DFT results

When CaCu2O4 (space group I41/a) is calculated with DFT (PBEsol) (remark: doubtful), the hole effective mass m_h* harmonically averaged over directions is 4.526 mₑ. We ran DFT (PBEsol) on Cs3BrI2 (space group C2/m) and found that its hole effective mass m_h* harmonically averaged over directions is 1.070 mₑ. When matlockite-type BaFI (space group P4/nmm) (-2.25% uniaxial strain along [110], other dimensions held) is calculated with DFT (PBEsol), the hole effective mass m_h* harmonically averaged over directions is 0.816 mₑ, the strain-induced change in total energy is 3.621 meV per atom and the tension-positive uniaxial stress is -1.726 GPa. We ran r2SCAN meta-GGA on Mg5ZnO6 (space group Cmmm) and found that its hole effective mass m_h* harmonically averaged over directions is 0.842 mₑ. We ran vdW-DF on LiHTa2O6 (space group R3) and found that its hole effective mass m_h* harmonically averaged over directions is 2.432 mₑ. When PbSiBr6 (space group C2) is calculated with revPBE+D3(BJ), the hole effective mass m_h* harmonically averaged over directions is 1.540 mₑ. When CaPbSn2O6 (space group Pmm2) is calculated with r2SCAN meta-GGA (remark: doubtful), the hole effective mass m_h* harmonically averaged over directions is 1.930 mₑ. We ran PBE+D3(BJ) on CrI2 (space group P21) (-3% uniaxial strain along [100], other dimensions held) (remark: doubtful: the gap is so narrow that the bands may be inverted) and found that its hole effective mass m_h* harmonically averaged over directions is 1.922 mₑ.